Calculated properties

HfZr4Se10 (space group P-3m1), +3% uniaxial strain along [11-20] by r2SCAN+rVV10 → strain averaged over the two transverse directions -0.609 %
CuRh4 (space group #87) by hybrid DFT (HSE06) → density of states within about 0.4 eV of the Fermi energy 0.845 states/eV per atom
Ga2AgHf (space group #123) by hybrid DFT (HSE06) → cell volume per atom 17.4 Å3/atom
NiTi3 (space group #223) by PET-OMat-S (machine-learned potential) (remark: without LO-TO splitting) → top zone-centre optical mode 301 1/cm